Calculated properties

* rhombohedral NiCo2AsO6 (space group R3, No. 146): r2SCAN+U basal-plane hole effective mass 7.2 mₑ, hole effective mass along the c axis 13 mₑ
* monoclinic NaLiTlF5 (space group C2/c, No. 15): DFT-r2SCAN effective hole mass along a direction 3° from the a axis 3.7 mₑ, effective hole mass parallel to b 18 mₑ, effective hole mass along a direction tilted 3° from the normal to the a–b plane 46 mₑ